DFT results

## CaC2O2N2 in R3c
r2SCAN results
electron Fröhlich coupling constant: 7.87
hole Fröhlich coupling constant: 8.32
average LO phonon energy: 44 meV

## Li2O in P42/mnm
r2SCAN results
electron Fröhlich coupling constant: 2.16
electron polaron binding energy Ep: 183 meV
electron polaron mass: 0.92 m0
hole Fröhlich coupling constant: 4.26
polaronic binding energy of a hole: 365 meV
average LO phonon energy: 82 meV

## Li6O4Zn in P42/nmc
r2SCAN results
electron Fröhlich coupling constant: 2.26
electron polaron binding energy Ep: 180 meV
electron polaron mass: 0.94 m0
average LO phonon energy: 77 meV

## Al2O5Sr2 in Ima2
r2SCAN results
electron Fröhlich coupling constant: 2.47
electron polaron binding energy Ep: 163 meV
electron polaron mass: 0.81 m0
hole Fröhlich coupling constant: 5.17
polaronic binding energy of a hole: 351 meV
average LO phonon energy: 64 meV

## Hf2Pd4Sb4Ti in I-42m
r2SCAN results
electron Fröhlich coupling constant: 0.221
electron polaron binding energy Ep: 5.6 meV
electron polaron mass: 1.1 m0
hole Fröhlich coupling constant: 0.160
polaronic binding energy of a hole: 4.0 meV
polaron mass for holes: 0.57 m0

## Cu2Se3Zr in C2/m
r2SCAN results
electron Fröhlich coupling constant: 0.688
electron polaron binding energy Ep: 17 meV
electron polaron mass: 0.95 m0
hole Fröhlich coupling constant: 0.554
polaronic binding energy of a hole: 13 meV
polaron mass for holes: 0.60 m0

## As2IrSi3 in P1
r2SCAN results
electron Fröhlich coupling constant: 0.098
electron polaron binding energy Ep: 3.4 meV
electron polaron mass: 0.28 m0
hole Fröhlich coupling constant: 0.119
polaronic binding energy of a hole: 4.1 meV
polaron mass for holes: 0.51 m0

## F4Hf in P42/m
r2SCAN results
electron Fröhlich coupling constant: 6.79
hole Fröhlich coupling constant: 9.82
average LO phonon energy: 60 meV

## CuErS2 in Pnma
r2SCAN results
electron Fröhlich coupling constant: 1.40
electron polaron binding energy Ep: 47 meV
electron polaron mass: 1.0 m0
hole Fröhlich coupling constant: 1.41
polaronic binding energy of a hole: 47 meV
average LO phonon energy: 33 meV

## AgBaLaTe3 in Cmcm
r²SCAN+rVV10 and r²SCAN results
electron Fröhlich coupling constant: 1.60
electron polaron binding energy Ep: 27 meV
electron polaron mass: 0.94 m0
hole Fröhlich coupling constant: 1.33
polaronic binding energy of a hole: 23 meV
polaron mass for holes: 0.58 m0

## H3HoO3 in P63/m
r2SCAN results
electron Fröhlich coupling constant: 2.88
electron polaron binding energy Ep: 185 meV
electron polaron mass: 1.0 m0
hole Fröhlich coupling constant: 4.25
polaronic binding energy of a hole: 275 meV
average LO phonon energy: 62 meV

## P2RhSi3 in P1
r2SCAN results
electron Fröhlich coupling constant: 0.103
electron polaron binding energy Ep: 4.1 meV
electron polaron mass: 0.32 m0
hole Fröhlich coupling constant: 0.117
polaronic binding energy of a hole: 4.7 meV
polaron mass for holes: 0.54 m0